Calculated properties

- rhombohedral CrF6Tl (space group R-3), (0001) in-plane biaxial strain of +1.5%: SOGGA11-X total magnetic moment per atom 0.4 μB/atom